First-principles data

- α-Ge, (001)-oriented surface, 13.0 Å film with H-terminated surfaces: RPBE theoretical band gap 0.72 eV
- C2As2Te [P-3m1, No. 164], 2D form, 2 layers thick: r2SCAN+D3(BJ) theoretical band gap 0.00 eV